First-principles data

an isolated pair of neutral Be and Au atoms, lowest electronic state found, spin-unrestricted by scalar-relativistic r2SCAN -> spin-squared expectation value ⟨S²⟩ at 1.6 Å 0.76, spin-squared expectation value ⟨S²⟩ at 1.8 Å 0.76